DFT results

* CoB₂N₂ (P3m1): r²SCAN calculated density 5.13 g/cc, decomposition energy ΔE_d (compound minus competing phases) 229 meV atom⁻¹, E_coh per atom 6.21 eV/atom, Fermi-level density of states 0.16 per eV per atom
* MoVRbO₆ (P1), spin-unpolarized: r²SCAN enthalpy of formation -2.3 eV/atom
* PbZrS3 (Pnma): r²SCAN optical permittivity ε_opt 8.44
* YSc3(BO3)4 (R32): r²SCAN calculated density 3.53 g/cc, decomposition energy ΔE_d (compound minus competing phases) 18 meV atom⁻¹, E_coh per atom 7.03 eV/atom
* YGaO (P4/nmm): r2SCAN+rVV10 ratio of the second-largest to the largest principal plasma energy 1
* SbTeI (Pnma): HSE computed energy gap 1.5 eV [experiment: SbTeI (phase not stated): optical gap = 1.25 eV (along c, E parallel to c)]
* BiBr₃ (P2₁/c): HSE computed energy gap 3.4 eV
* CdAgSb (F4̄3m): r2SCAN+rVV10 calculated density 7.98 g/cc, decomposition energy ΔE_d (compound minus competing phases) 70 meV atom⁻¹, E_coh per atom 2.42 eV/atom, Fermi-level density of states 0.28 per eV per atom
* LiNi3N (Cmcm): r²SCAN magnetization M 0.0 Bohr magnetons per atom
* (C₄H₅O₂N₃)(NH₃) (P1): HSE06+D3 V/N 9 Å³/atom
* VLiO₃ (R3c), gap: own, wavelength: 589, thickness: 500: r2SCAN+rVV10 with independent particles and r2SCAN+rVV10's gap, at long wavelengths long-wavelength refractive index (IPA) 2.58, IPA birefringence Δn(0) in the static limit 0.381
* RbCN (Pmmn): DD-r2SCANH with spin-orbit coupling computed energy gap 10.0 eV
* AlSF (P6̄m2), gap: HSE06, wavelength: 589, thickness: 500: PBE with independent particles and HSE06's gap, where absorption reaches 1 per μm absorption onset (α = 1 μm⁻¹) 4.60 eV
* PtZnTeO₆ (P321): r²SCAN V/N 11 Å³/atom
* Li₄RbSb₄ (Immm): r2SCAN+rVV10 magnetization M 0.0 Bohr magnetons per atom
* TaHgS₂ (P6̄m2): r²SCAN calculated density 8.45 g/cc, E_coh per atom 4.48 eV/atom, Fermi-level density of states 0.604 per eV per atom
* ZrCuCsTe₃ (Cmcm): r2SCAN+rVV10 quasi-static Q_LSPR (−ε_1/ε_2) at 633 nm 0.00, reflectivity R(λ = 633 nm) 39 %, T_vis (daylight, 10 nm thick film) 42 %, reflectivity difference ΔR between polarisations at λ = 633 nm 20 points
* SnPO3 (P21/c): r²SCAN magnetization M 0.0 Bohr magnetons per atom
* Ti₂ScS₄Cl₃ (P3̄): an independent-particle absorption spectrum (r2SCAN+D4, shifted to HSE06's gap) absorption onset (α = 1 μm⁻¹) 0.78 eV, ion-clamped dielectric constant within the independent-particle approximation (IPA) 8.77, IPA birefringence Δn(0) in the static limit 0.960, long-wavelength refractive index (IPA) 2.96, computed absorption onset relative to the band gap 0.12 eV
* RbGeBrF₃ (P1): HSE computed smallest direct gap 4.48 eV
* Pd₃Lu₃SbAs₂ (P6̄2m): GGA-PBEsol magnetization M 0.0 Bohr magnetons per atom
* pseudowollastonite-type BaGeO₃ (C2/c): r²SCAN electron DOS mass 0.46 m₀, minimum directional electron effective mass 0.46 m₀, heaviest principal electron mass 0.49 m₀, vertical energy gap from the conduction band edge to the next band up 1.40 eV, hole density-of-states effective mass 13.33 m₀, smallest principal effective mass of holes 10.51 m₀
* Mg₂LiIO₆ (R3): r²SCAN calculated density 4.31 g/cc, decomposition energy ΔE_d (compound minus competing phases) -43 meV atom⁻¹, E_coh per atom 4.11 eV/atom
* HfO (P-62m): r²SCAN enthalpy of formation -2.8 eV/atom
* InCdPt (F4̄3m): r2SCAN, for the best-conducting or the mean polarisation (remark: above a zero of ε1 at 6.93 eV that is too damped to count) energy of the lowest-lying plasmon mode for the most conducting or the mean polarization 8.73 eV
* InLiSb (F4̄3m): r2SCAN, for the best-conducting or the mean polarisation (remark: above a zero of ε1 at 0.99 eV that is too damped to count) energy of the lowest-lying plasmon mode for the most conducting or the mean polarization 12.38 eV
* M'-LuTaO4 (P2/c), temperature: 300: r²SCAN lattice contribution to the thermal conductivity at room temperature, maximized over direction (Boltzmann equation, r2SCAN functional) 6.11 W/(m·K), lattice contribution to the thermal conductivity at room temperature (directional average, single isotope per element, r2SCAN + BTE) 4.78 W/(m·K), 4-phonon to total scattering rate ratio for heat-carrying modes (phonon BTE, r2SCAN, 300 K) 8 %, cutoff MFP giving half of the total lattice thermal conductivity at room temperature by the BTE with the r2SCAN meta-GGA 13.2 nm
* cubic perovskite PbRbF₃ (Pm3̄m): r2SCAN+rVV10 min. optical phonon freq. -100 cm-1, highest phonon frequency 384 cm-1
* TlTiZrC (P3̄m1): GGA-PBEsol V/N 17 Å³/atom
* tetragonal SrZrO3 (I4/mcm): HSE computed smallest direct gap 5.29 eV
* LiCaCl3 (C2/m): r²SCAN enthalpy of formation -2.5 eV/atom
* AlRe₂Si₂ (I4/mmm): r²SCAN V/N 13 Å³/atom